crystal  space group  theory  crystallographic density D_x [g/cm^3]  nearest-neighbor distance averaged over all atoms [Å]  cell parameter a [Å]  c-axis length [Å]  ⟨d⟩ from the Hf site to its 8 NNs [Å]
HfNb₂Mn₃  P4/mmm  r²SCAN  10.02  2.643  3.077  9.265  2.728